DFT results

When an O atom (bonded to 2 In, 1 Ga and 1 Zn at 1.86 to 2.42 Å) in amorphous InGaZnO4 (cooled at 3 K/ps) (defect-free, quenched sample 3) is calculated with DFT-r2SCAN (remark: such values missed their lab check; a learned potential made the glass), the ¹⁷O quadrupole coupling C_Q (eQV_zz/h) is 5.19 MHz and the EFG asymmetry parameter η is 0.50.